Calculations on a film of Al$_4$CO$_4$ (110) [Cmc2$_1$] on BN (111)B [F$\bar{4}$3m] with r²SCAN+rVV10 yield an ideal work of separation of 2.81 J m⁻², a shortest interatomic distance across the interface of 1.39 Å and an interfacial dipole of -1.54 eV.
With r²SCAN+rVV10, we obtain for Pm-3m MgAu(110) on Pnnm CrB4(101) an ideal work of separation of 2.21 J m⁻², a shortest interatomic distance across the interface of 2.23 Å and a ΔΦ (MgAu relative to CrB$_4$) of -1.18 eV.
Calculations on a film of ZrN (100) [Fm$\bar{3}$m] on Yb (111) [Fm$\bar{3}$m] with r²SCAN+rVV10 yield an ideal work of separation of 1.71 J m⁻² and a shortest interatomic distance across the interface of 2.46 Å.
Calculations on P63/mmc La(0001) on Fd-3m PrPt2(111) with r²SCAN+rVV10 yield an ideal work of separation of 2.74 J m⁻², a shortest interatomic distance across the interface of 2.75 Å and a ΔΦ (La relative to PrPt$_2$) of -0.57 eV.
Calculations on a film of Ta$_2$C (10$\bar{1}$0) [P$\bar{3}$m1] on VP (10$\bar{1}$0) [P6$_3$/mmc] with r²SCAN+rVV10 yield an ideal work of separation of 3.93 J m⁻², a shortest interatomic distance across the interface of 2.27 Å and a ΔΦ (Ta$_2$C relative to VP) of -0.72 eV.
Calculations on a film of BaTiO$_3$ (100) [Amm2] on HfPdSn (100) [F$\bar{4}$3m] with r²SCAN+rVV10 yield an ideal work of separation of 1.47 J m⁻², a shortest interatomic distance across the interface of 2.01 Å and an interfacial dipole of -0.32 eV.
Calculations on the Ag (001)–VN (110) interface with r²SCAN+rVV10 yield an ideal work of separation of 1.98 J m⁻², an adhesion energy W$_{ad}$ (capped at twice the metal's surface energy) of 1.98 J m⁻², a wetting angle of 58 deg and an interfacial separation of 2.21 Å.
Calculations on the Rh (111)–VN (110) interface with r²SCAN+rVV10 yield an ideal work of separation of 4.00 J m⁻², an adhesion energy W$_{ad}$ (capped at twice the metal's surface energy) of 4.00 J m⁻², a wetting angle of 60 deg and an interfacial separation of 1.95 Å.
With r²SCAN+rVV10, we obtain for a film of ZnGa$_2$O$_4$ (100) [Fd$\bar{3}$m] on Pb$_2$OClF (010) [Cmme] an ideal work of separation of 0.98 J m⁻², a shortest interatomic distance across the interface of 2.36 Å and an interfacial dipole of -0.41 eV.
Calculations on a film of Ca$_5$P$_3$O$_{12}$F (10$\bar{1}$1) [P6$_3$/m] on SnS (100) [Pnma] with r²SCAN+rVV10 yield an ideal work of separation of 0.38 J m⁻², a shortest interatomic distance across the interface of 2.24 Å and an interfacial dipole of -0.43 eV.
With r²SCAN+rVV10, we obtain for Pnma SrSnO3(010) on P4/nmm PbClF(001) an ideal work of separation of 0.82 J m⁻², a shortest interatomic distance across the interface of 2.49 Å and an interfacial dipole of -2.09 eV.
With r²SCAN+rVV10, we obtain for a film of Cu$_2$HgSiSe$_4$ (110) [Pmn2$_1$] on CaO (100) [Fm$\bar{3}$m] an ideal work of separation of 0.38 J m⁻², a shortest interatomic distance across the interface of 2.34 Å and an interfacial dipole of 1.21 eV.
With r²SCAN+rVV10, we obtain for P63/mmc WB2(10-12) on I41/amd ScVO4(110) (remark: this method failed a lab check: work of separation) an ideal work of separation of 1.33 J m⁻².
Calculations on a film of PtCoO$_2$ (0001) [R$\bar{3}$m] on Rb$_2$PbCl$_6$ (111) [Fm$\bar{3}$m] with r²SCAN+rVV10 (remark: this method failed a lab check: work of separation) yield an ideal work of separation of 2.13 J m⁻².
With r²SCAN+rVV10, we obtain for a film of SrMg (111) [Pm$\bar{3}$m] on HfTe$_2$ (0001) [P$\bar{3}$m1] an ideal work of separation of 0.95 J m⁻², a shortest interatomic distance across the interface of 2.77 Å and a ΔΦ (SrMg relative to HfTe$_2$) of -1.67 eV.
Calculations on a film of Ti$_2$GaC (0001) [P6$_3$/mmc] on Cr$_3$C (010) [Pnma] with r²SCAN+rVV10 yield an ideal work of separation of 5.66 J m⁻², a shortest interatomic distance across the interface of 2.50 Å and a ΔΦ (Ti$_2$GaC relative to Cr$_3$C) of 0.06 eV.